Simulation summary

PBEsol ΔSCF on r2SCAN+rVV10 geometries run on Ru(0001)-(2×2) with 0.25 ML of O in hcp sites, Ni atom (bonded to 4 C, and to 3 Ru of the surface) of intact adsorbed NiCp2, coverage 0.99 per nm² (remark: not checked against measurements; partly dissociated, with a bond stretched by over 18%; less sure for a transition metal in a compound) finished: Ni 2p3/2 BE shift from Ni with 4 bonded C neighbors in Ni(CO)4 vapor (WF of the adsorbate-free surface added) = -4.65 eV